Simulation summary

Formula & Space group & Case & Theory & Remark & Highest-frequency Γ mode without LO–TO splitting [cm-1] \\
\hline
orthorhombic MgCdZn₂S₄ & No. 38 & - & r2SCAN & without LO-TO splitting & 348 \\
rhombohedral ordered Ge₂.₅Si₁.₅C & No. 160 & - & r2SCAN & without LO-TO splitting & 651 \\
BaSnZr2O6 & Imm2 & - & r2SCAN & without LO-TO splitting & 789 \\
monoclinic Hf₂ZrTi₃N₆ & No. 12 & +0.8% uniaxial deformation along [100] & PET-MAD-S 1.6 (machine-learned potential) & without LO-TO splitting & 555 \\
SnSe2 & C2221 & - & PBEsol & without LO-TO splitting & 244 \\
TaZr2W3C3 & P3m1 & - & PBEsol & without LO-TO splitting & 667 \\
tetragonal ordered Cd₀.₅Zn₀.₅O & No. 122 & - & MACE-MPA-0 (machine-learned potential) & without LO-TO splitting & 481 \\
orthorhombic ordered Ga₀.₇₅Al₀.₂₅Sb & No. 38 & - & r2SCAN & without LO-TO splitting & 324 \\